Within r2SCAN+rVV10, Sr₂RuO₃Cl (P4/nmm) is found to have a formation energy of -2.3 eV/atom.
MnVO₃ (R3̄) was studied in r²SCAN, where its largest atomic moment equals 3.91 μB and its magnetisation equals 0.00 T.
When La4O4Se3 (Amm2) is measured, the density is 6.1 g/cm³ (single crystal, X-ray diffraction). Within r²SCAN, La4O4Se3 (Amm2) is found to have a density of 6.10 g/cm³, an energy above competing phases of -37 meV/atom and a cohesive energy of 6.28 eV/atom.
Within r²SCAN, YCrOTe₂ (C2/m) is found to have a net magnetic moment of 0.6 μB/atom.